Calculated properties

- non-crystalline Ga-Zn oxide of metal composition Ga:Zn = 2:1, O atom (bonded to 4 Zn; 3.15 Å from the defect) at interstitial H (charge +1; as a hydroxyl; nearest metals Ga at 2.3 Å, Zn at 2.6 Å, Zn at 2.6 Å, Ga at 3.1 Å and Zn at 3.1 Å): r²SCAN (remark: not checked against measurements; a learned potential made the glass; without the cell's charged background, about 0.2 eV higher per unit of positive charge; with the core hole its sign may differ) initial-state oxygen 1s core-electron binding energy minus its mean value in the film without defects -0.12 eV, initial-state O 1s core-level binding energy shift relative to the same atom in the defect-free structure 0.25 eV
- amorphous 2:1:3 indium-gallium-zinc oxide, O atom (bonded to 1 In and 3 Zn; 2.91 Å from the defect) at an O vacancy (charge +2; the missing O was bonded to 3 In and 1 Zn; nearest metals In at 2.2 Å, Zn at 2.4 Å, In at 2.4 Å, In at 2.5 Å and Zn at 2.8 Å): r²SCAN (remark: not checked against measurements; a learned potential made the glass; without the cell's charged background, about 0.2 eV higher per unit of positive charge; with the core hole its sign may differ) initial-state oxygen 1s core-electron binding energy minus its mean value in the film without defects -0.18 eV, initial-state O 1s core-level binding energy shift relative to the same atom in the defect-free structure 0.34 eV
- amorphous 4:1:1 indium-gallium-zinc oxide, O atom (bonded to 4 In; to 3 In without the defect; 2.77 Å from the defect) at an O vacancy holding one H (charge -1; as H on metal; the missing O was bonded to 4 In; nearest metals In at 1.9 Å, In at 1.9 Å, In at 2.2 Å, In at 2.7 Å and In at 3.9 Å): r²SCAN (remark: not checked against measurements; a learned potential made the glass; it may ionize in a larger cell; metals trap two of the electrons, and in HSE06 such forms are almost never as stable as charge +1; without the cell's charged background, about 0.2 eV higher per unit of positive charge; with the core hole its sign may differ) initial-state oxygen 1s core-electron binding energy minus its mean value in the film without defects -0.09 eV, initial-state O 1s core-level binding energy shift relative to the same atom in the defect-free structure -0.18 eV
- non-crystalline In-Ga oxide of metal composition In:Ga = 3:1, O atom (bonded to 4 In; 3.11 Å from the defect) at an O vacancy (charge 0; the missing O was bonded to 4 In; nearest metals In at 1.7 Å, In at 2.2 Å, In at 2.4 Å, In at 2.8 Å and In at 3.3 Å): r²SCAN (remark: not checked against measurements; a learned potential made the glass; it may ionize in a larger cell; with the core hole its sign may differ) initial-state oxygen 1s core-electron binding energy minus its mean value in the film without defects 0.14 eV, initial-state O 1s core-level binding energy shift relative to the same atom in the defect-free structure 0.14 eV
- amorphous In-Ga oxide (In:Ga = 1:1), O atom (bonded to 2 In and 1 Ga; 2.82 Å from the defect) at interstitial H (charge -1; as a hydroxyl; nearest metals Ga at 2.4 Å, In at 2.5 Å, In at 2.6 Å, Ga at 2.6 Å and Ga at 2.8 Å): r²SCAN (remark: not checked against measurements; a learned potential made the glass; it may ionize in a larger cell; metals trap two of the electrons, and in HSE06 such forms are almost never as stable as charge +1; includes a lasting rearrangement of the glass; without the cell's charged background, about 0.2 eV higher per unit of positive charge; with the core hole its sign may differ) initial-state oxygen 1s core-electron binding energy minus its mean value in the film without defects -0.36 eV, initial-state O 1s core-level binding energy shift relative to the same atom in the defect-free structure -0.18 eV
- amorphous 1:2:1 indium-gallium-zinc oxide, O atom (bonded to 3 In and 1 Ga; 3.82 Å from the defect) at an O vacancy with one H 3.9 Å away (charge -1; as H on metal; the missing O was bonded to 2 Ga and 1 Zn; the metals nearest to the vacant site are Ga at 1.3 Å, Ga at 2.1 Å, In at 2.1 Å, Ga at 3.3 Å and Ga at 3.4 Å): r²SCAN (remark: not checked against measurements; a learned potential made the glass; metals trap two of the electrons, and in HSE06 such forms are almost never as stable as charge +1; without the cell's charged background, about 0.2 eV higher per unit of positive charge; with the core hole its sign may differ) initial-state oxygen 1s core-electron binding energy minus its mean value in the film without defects 0.23 eV, initial-state O 1s core-level binding energy shift relative to the same atom in the defect-free structure 0.03 eV
- amorphous 1:3:6 indium-gallium-zinc oxide, O atom (bonded to 1 In and 2 Zn; to 1 In and 3 Zn without the defect; 2.73 Å from the defect) at an O vacancy (charge +2; the missing O was bonded to 1 Ga and 3 Zn; nearest metals Zn at 2.2 Å, Ga at 2.3 Å, Zn at 2.5 Å, Zn at 2.6 Å and Ga at 3.1 Å): r²SCAN (remark: not checked against measurements; a learned potential made the glass; includes a lasting rearrangement of the glass; without the cell's charged background, about 0.2 eV higher per unit of positive charge; with the core hole its sign may differ) initial-state oxygen 1s core-electron binding energy minus its mean value in the film without defects -0.42 eV, initial-state O 1s core-level binding energy shift relative to the same atom in the defect-free structure 0.16 eV
- amorphous 2:3:1 indium-gallium-zinc oxide, O atom (bonded to 2 In, 1 Ga and 1 Zn; 1.82 Å from the defect) at interstitial H (charge +1; as a hydroxyl; nearest metals Ga at 2.5 Å, Zn at 2.6 Å, Zn at 2.8 Å, In at 2.9 Å and In at 2.9 Å): r²SCAN (remark: not checked against measurements; a learned potential made the glass; without the cell's charged background, about 0.2 eV higher per unit of positive charge; with the core hole its sign may differ) initial-state oxygen 1s core-electron binding energy minus its mean value in the film without defects -0.40 eV, initial-state O 1s core-level binding energy shift relative to the same atom in the defect-free structure 0.15 eV
- amorphous 5:1:6 indium-gallium-zinc oxide, O atom (bonded to 2 In and 2 Zn; 3.01 Å from the defect) at interstitial H (charge -1; as a hydroxyl; nearest metals Zn at 2.2 Å, Zn at 2.4 Å, In at 2.5 Å, Zn at 2.7 Å and In at 2.7 Å): r²SCAN (remark: not checked against measurements; a learned potential made the glass; it may ionize in a larger cell; metals trap two of the electrons, and in HSE06 such forms are almost never as stable as charge +1; without the cell's charged background, about 0.2 eV higher per unit of positive charge; with the core hole its sign may differ) initial-state oxygen 1s core-electron binding energy minus its mean value in the film without defects 0.01 eV, initial-state O 1s core-level binding energy shift relative to the same atom in the defect-free structure -0.02 eV
- non-crystalline In-Zn oxide of metal composition In:Zn = 1:5, O atom (bonded to 4 Zn; 3.02 Å from the defect) at an O vacancy (charge +2; the missing O was bonded to 2 In and 2 Zn; nearest metals Zn at 2.3 Å, Zn at 2.4 Å, In at 2.4 Å, In at 2.7 Å and Zn at 2.9 Å): r²SCAN (remark: not checked against measurements; a learned potential made the glass; without the cell's charged background, about 0.2 eV higher per unit of positive charge; with the core hole its sign may differ) initial-state oxygen 1s core-electron binding energy minus its mean value in the film without defects -0.03 eV, initial-state O 1s core-level binding energy shift relative to the same atom in the defect-free structure 0.39 eV
- non-crystalline Ga-Zn oxide of metal composition Ga:Zn = 5:1, O atom (neighbours Ga at 1.88 Å (which has 4 O), Ga at 1.94 Å (3 O), Ga at 1.94 Å (5 O), Zn at 2.47 Å (5 O); 2.66 Å from the defect) at interstitial H (charge -1; as H on metal; nearest metals Ga at 1.5 Å, Zn at 2.1 Å, Ga at 2.5 Å, Ga at 2.8 Å and Ga at 2.9 Å): r²SCAN (remark: not checked against measurements; a learned potential made the glass; usually not the lowest form at this charge; without the cell's charged background, about 0.2 eV higher per unit of positive charge; with the core hole its sign may differ) initial-state oxygen 1s core-electron binding energy minus its mean value in the film without defects 0.33 eV, initial-state O 1s core-level binding energy shift relative to the same atom in the defect-free structure 0.40 eV
- amorphous phase of InGaZnO4 (3 K/ps quench), O atom (bonded to 2 In and 1 Zn; 3.79 Å from the defect) at an O vacancy with one H 3.4 Å away (charge -1; as H on metal; the missing O was bonded to 2 Ga and 2 Zn; the metals nearest to the vacant site are Zn at 1.3 Å, Zn at 1.6 Å, Ga at 2.3 Å, In at 2.8 Å and Ga at 3.2 Å): r²SCAN (remark: not checked against measurements; a learned potential made the glass; it may ionize in a larger cell; metals trap two of the electrons, and in HSE06 such forms are almost never as stable as charge +1; without the cell's charged background, about 0.2 eV higher per unit of positive charge; with the core hole its sign may differ) initial-state oxygen 1s core-electron binding energy minus its mean value in the film without defects -0.55 eV, initial-state O 1s core-level binding energy shift relative to the same atom in the defect-free structure -0.12 eV
- non-crystalline Ga-Zn oxide of metal composition Ga:Zn = 1:2, O atom (bonded to 1 Ga and 3 Zn; 3.80 Å from the defect) at an O vacancy (charge +2; the missing O was bonded to 1 Ga and 3 Zn; nearest metals Zn at 2.3 Å, Zn at 2.4 Å, Zn at 2.7 Å, Ga at 3.0 Å and Ga at 3.5 Å): r²SCAN (remark: not checked against measurements; a learned potential made the glass; without the cell's charged background, about 0.2 eV higher per unit of positive charge; with the core hole its sign may differ) initial-state oxygen 1s core-electron binding energy minus its mean value in the film without defects 0.68 eV, initial-state O 1s core-level binding energy shift relative to the same atom in the defect-free structure 0.23 eV
- amorphous 2:1:2 indium-gallium-zinc oxide, O atom (bonded to 1 In and 2 Zn; 3.45 Å from the defect) at interstitial H (charge +1; as a hydroxyl; nearest metals Zn at 2.5 Å, In at 2.6 Å, In at 2.7 Å, Zn at 2.9 Å and In at 3.1 Å): r²SCAN (remark: not checked against measurements; a learned potential made the glass; without the cell's charged background, about 0.2 eV higher per unit of positive charge; with the core hole its sign may differ) initial-state oxygen 1s core-electron binding energy minus its mean value in the film without defects -0.60 eV, initial-state O 1s core-level binding energy shift relative to the same atom in the defect-free structure 0.16 eV
- amorphous 3:1:1 indium-gallium-zinc oxide, O atom (bonded to 4 In; 2.84 Å from the defect) at interstitial H (charge -1; as H on metal; nearest metals In at 1.8 Å, In at 2.2 Å, In at 2.8 Å, Ga at 3.6 Å and In at 3.6 Å): r²SCAN (remark: not checked against measurements; a learned potential made the glass; the structure isn't a minimum in HSE06; usually not the lowest form at this charge; includes a lasting rearrangement of the glass; without the cell's charged background, about 0.2 eV higher per unit of positive charge; with the core hole its sign may differ) initial-state oxygen 1s core-electron binding energy minus its mean value in the film without defects 0.34 eV, initial-state O 1s core-level binding energy shift relative to the same atom in the defect-free structure 0.22 eV
- amorphous Ga2O3 (a-Ga2O3), O atom (bonded to 3 Ga; 3.44 Å from the defect) at an O vacancy holding one H (charge -1; as H on metal; the missing O was bonded to 3 Ga; nearest metals Ga at 1.7 Å, Ga at 1.9 Å, Ga at 2.1 Å, Ga at 3.1 Å and Ga at 3.3 Å): r²SCAN (remark: not checked against measurements; a learned potential made the glass; metals trap two of the electrons; includes a lasting rearrangement of the glass; without the cell's charged background, about 0.2 eV higher per unit of positive charge; with the core hole its sign may differ) initial-state oxygen 1s core-electron binding energy minus its mean value in the film without defects 0.24 eV, initial-state O 1s core-level binding energy shift relative to the same atom in the defect-free structure 0.01 eV